Computed values

[HSE06 ΔSCF on r²SCAN+rVV10 geometries] amorphous SiO2 with 4.1 Si-CH3 per nm², C atom (in a molecule with no bond to the surface; bonded to 2 H, O and C; one of 4 alike) of intact adsorbed Si(OEt)4, coverage 0.69 per nm² (remark: not checked against measurements; one small patch, and a learned potential made the glass): core-level C 1s binding-energy shift (relative to C bonded to 2 H, O and C in gaseous Si(OEt)4) = -1.02 eV
[PBEsol ΔSCF on r²SCAN+rVV10 geometries] bare monoclinic HfO2(-111), C atom (bonded to 3 H and Ga, and to Hf of the surface) of intact adsorbed GaMe3, coverage 0.76 per nm² (remark: not checked against measurements): core-level C 1s binding-energy shift (relative to C bonded to 3 H and Ga in gaseous GaMe3) = -0.95 eV
[PBEsol ΔSCF on r²SCAN+rVV10 geometries] bare Ru(0001), C atom (bonded to 3 H and S) of intact adsorbed MeSH, coverage 0.99 per nm² (remark: not checked against measurements; at best metastable, as a reacted form is lower): core-level C 1s binding-energy shift (relative to C bonded to 3 H and S in gaseous MeSH, after adding the adsorbate-free surface's work function) = -1.53 eV
[r²SCAN ΔSCF on r²SCAN+rVV10 geometries] Mo(110) with half a monolayer of O adsorbed at three-fold hollows in a (2×1) pattern, C atom (in C2H5Zn; bonded to 3 H and C) of reacted ZnEt2 (split into C2H5Zn (on Mo) and C2H5 (on Mo)), coverage 0.89 per nm² (remark: not checked against measurements; other products may be lower): core-level C 1s binding-energy shift (relative to C bonded to 3 H and C in gaseous ZnEt2, after adding the adsorbate-free surface's work function) = -1.09 eV, initial-state part of the C 1s shift (relative to C bonded to 3 H and C in gaseous ZnEt2, after adding the adsorbate-free surface's work function) = 0.49 eV, final-state (screening) part of the C 1s shift (relative to C bonded to 3 H and C in gaseous ZnEt2, after adding the adsorbate-free surface's work function) = -1.58 eV
[HSE06 ΔSCF on r²SCAN geometries] alpha-Al₂O₃ in R-3c, #167, C replacing O (C_O), charge +2, atom: C with 2 O at 1.54 to 1.60 Å and 3 Al at 2.02 to 2.14 Å, part of the defect (remark: such values missed their lab check): core-level C 1s binding-energy shift (relative to C on Al's site at charge +1) = -5.28 eV